{"compound": "Sn3ZnO4", "space_group": "#99", "method": "HSE06@PBE", "computed band gap [eV]": 1.8}